First-principles data

KIBr [C2/m] was studied in r²SCAN+rVV10 shifted to the HSE06 gap, where its Abbe no. equals 7.6.
C8H7Cl2N3S [P-1] was studied in r²SCAN+rVV10 shifted to the HSE06 gap, where its Abbe no. equals 8.3.
C11H11ClO3 [P21] was studied in r²SCAN+rVV10 shifted to the HSE06 gap, where its Abbe no. equals 6.0.
Within r²SCAN+rVV10 shifted to the HSE06 gap, C₄H₁₂N₆O₄S₂ [C2/c] is found to have an Abbe no. of 8.4.
Within r²SCAN shifted to the HSE06 gap, BaSrCuO₃ [Imm2] is found to have an Abbe no. of 7.2.
Sr₂CuO₃ [Immm] was studied in r²SCAN shifted to the HSE06 gap, where its Abbe no. equals 9.3.
Within r²SCAN+rVV10 shifted to the HSE06 gap, C16H13BrFN3O2S [P-1] is found to have an Abbe no. of 6.2.
CsAuC₂ [P4/mmm] was studied in r²SCAN shifted to the HSE06 gap, where its Abbe no. equals 7.9.
Within r²SCAN+rVV10 shifted to the HSE06 gap, Cs₂TeBr₂F₄ [I4/mmm] is found to have an Abbe no. of 7.9.
C₁₄H₁₄O₃ [P-1] was studied in r²SCAN+rVV10 shifted to the HSE06 gap, where its Abbe no. equals 6.8.
Within r²SCAN shifted to the HSE06 gap, LiN₃ [C2/m] is found to have an Abbe no. of 31.
Within r²SCAN shifted to the HSE06 gap, Ag(AsF₆)F [Pnma] is found to have an Abbe no. of 4.7.
C₁₉H₁₃N₃ [P-1] was studied in r²SCAN+rVV10 shifted to the HSE06 gap, where its Abbe no. equals 11.
Within r²SCAN+rVV10 shifted to the HSE06 gap, C₃₀H₄₄N₂O₄ [P-1] is found to have an Abbe no. of 4.8.
Within r²SCAN shifted to the HSE06 gap, NaF₂ [Immm] is found to have an Abbe no. of 9.2.
Within r²SCAN+rVV10 shifted to the HSE06 gap, CmBr₄ [P-1] is found to have an Abbe no. of 8.6.